At the r2SCAN+rVV10 level, a surface Ti atom (bonded to H and 8 Si, and to C of the adsorbate; 0.1 Å above the adsorbate-free surface's top heavy atom) beside intact adsorbed InMe3 on clean C54-TiSi₂(001) (adsorption density 0.64 nm⁻²) (remark: the thin slab distorts; the surface is metastable, as it has a lower form; at best metastable, as a reacted form is lower) shows a d_Ti-H of 2.14 Å, a shortest Ti–Si bond length of 2.63 Å, a largest bond length d(Ti–Si) of 2.99 Å and a Ti–C bond length to the adsorbate of 2.29 Å.

At the r2SCAN+rVV10 level, a surface Ti atom (bonded to H and 5 N; 0.1 Å below the adsorbate-free surface's top heavy atom; one of 2 alike) beside intact adsorbed SiH4 on pristine TiN(100) (adsorption density 0.86 nm⁻²) shows a d_Ti-H of 1.95 Å, a shortest Ti–N bond length of 2.03 Å and a largest bond length d(Ti–N) of 2.21 Å.